Calculated properties

Formula & Space group & System & Theory & Remark & Quadrupole coupling eQVzz/h of ¹¹⁵In [MHz] & Net spin on the atom (in its Voronoi cell) [electrons] \\
\hline
cubic indium(III) oxide & - & Ge_In-N_O, charge +3, spin 1/2, on the In site with 6 O at a mean 2.19 Å, about C1 symmetry, nucleus: In with 5 O at 2.12 to 2.15 Å, 2.88 Å from the atom with the most spin & r²SCAN on HSE06 geometries & - & 224 & 0.001 \\
IGZO & P2/m & N_i, Ga and Zn ordered in rows, charge +1, spin 1, about Cs symmetry, nucleus: In with 6 O at 2.10 to 2.31 Å, 2.95 Å from the atom with the most spin & r²SCAN on HSE06 geometries & this charge is never the stable one & 196 & 0.008 \\